Simulation summary

At the r²SCAN+rVV10//rev-vdW-DF2 level, the reaction EtCpH* → (EtCp)* + H* on Ru(10-11) (EtCpH: 1-ethylcyclopentadiene) (remark: the same calculation in rev-vdW-DF2 missed its lab check) shows an activation barrier from the adsorbed reactant of 0.35 eV and an energy of the transition state relative to the gas-phase reactant of -3.00 eV.